Calculated properties

Calculations on the copper bismuth oxide CuBiO₂ (Pma2) with LDA (remark: doubtful: it includes the strain energy of another functional's geometry) yield an E_f of -0.86 eV per atom.
Calculations on the tungsten antimonide WSb₂ (Pnnm) with PET-OMAD-S (machine-learned potential) yield an E_f of 0.34 eV per atom.
With HSE06, we obtain for Ga₄SnSb₂Te (Cm) (remark: doubtful: it includes the strain energy of another functional's geometry) an E_f of -0.19 eV per atom.
Calculations on RaMgPH (P3m1) with HSE06 yield an E_f of -0.80 eV per atom.